Computed values

ωB97M-V//r2SCAN+rVV10 gives the reaction Ti* + 4 F* + 4 Ga(NMe2)3(g) → Ti vacancy + Ti(NMe2)4(g) + 4 GaF(NMe2)2(g) at a top Ti atom (originally bonded to 4 O and 2 F) on (101) facet of anatase TiO2, fluorinated with 10.3 F per nm² (in-plane supercell area: 1.16 nm2) (remark: r2SCAN+rVV10 missed its lab check on which materials etch) an overall reaction energy, normalized per atom removed of 4.88 eV.

rev-vdW-DF2 predicts that diffusion of the Si self-interstitial along the coincidence interface of tetragonal MoSi2(110) with two sheets of graphene (cell matching 4:13, misorientation 13.9°, strain on graphene 2.1%/1.8%) (remark: the same calculation in r2SCAN missed its lab check; an idealized interface) has a migration barrier in the easiest direction minus the bulk's, plus the segregation energy of -3.50 eV.

rev-vdW-DF2//r2SCAN+rVV10 predicts that CF2 adsorbed on GaAs(100)-(2×2), ending in As-S pairs (coverage 0.78 per nm², reacted: its C on 1 As and 1 S, inserted into a surface bond, and in the surface 1 As-S bond opened) (remark: not checked against measurements; other products may be lower) has an E_ads for reactive adsorption from the gas phase (negative if exothermic) of -1.88 eV.

harmonic transition-state theory on rev-vdW-DF2 predicts that the reaction HCOOH* + F* → HCOO* + HF* on Mo(321) precovered with 10.8 F per nm² (1.11 nm² cell) (remark: this method missed its lab check on clean surfaces' barriers) has a base-10 logarithm of the per-site forward rate constant in s⁻¹ at 200 °C and unit coverages of 5.3, a base-10 logarithm of the per-site forward rate constant in s⁻¹ at 300 °C and unit coverages of 6.5, a base-10 logarithm of the per-site forward rate constant in s⁻¹ at 400 °C and unit coverages of 7.3 and a common logarithm of the rate constant of the back reaction in s⁻¹ per site, at 300 °C and unit coverages of 6.5.

RPBE//r2SCAN+rVV10 gives the etch step (*Si)2(*SiCl)SnCl + Cl2(g) → (*Si)2SnCl2 + *SiCl2 (Cl2 breaking the Sn-Si dimer bond; Sn in place of the reacting Si atom) on dimerized Si(100)-(2×1) with one terminal Si-Cl bond per dimer atom (lateral cell size: 1.18 nm²) (remark: not checked against measurements; other bonds change too; the product isn't quite the equation's) a reaction energy ΔEr (product relative to isolated reactants) of -0.56 eV.

ωB97M-V/SMD//B3LYP-D4 gives the second transition state in the aqueous oxidation of the Si-H bond of Si(OSiH3)2(SiH3)-H (a cluster model of silicon's native oxide) by peracetic acid with HF (3 further explicit waters, etchant at 1 mol/L, its parts already together, multistep oxidation; at this point: H-O forms, Si-H breaks, O-O breaks and 2 H transfers) a WBI(Si–H_leaving) of 0.59, an IAO partial charge of the central Si of 1.27 e and an IAO charge on the leaving H of -0.21 e.

DFT (r2SCAN) predicts that an O atom (bonded to 2 Ga and 2 Zn at 1.86 to 2.22 Å) in amorphous Ga-Zn oxide (Ga:Zn = 1:1) (defect-free, quenched sample 7) (remark: such values missed their lab check; a learned potential made the glass) has a ¹⁷O quadrupolar coupling constant C_Q of -2.97 MHz and an EFG asymmetry parameter η of 0.75.

hybrid DFT (HSE06) gives the (N_O + Vac_O) complex in alpha-Al2O3 (spin magnetic moments of 1 and 0 μB in charge states 0 and -1, respectively) (remark: such values missed their lab check) a PL band width W(0 K) for electron capture by the 0 state of 0.73 eV and a full width at half maximum of the emission band at 0 K for hole capture at charge -1 of 0.76 eV.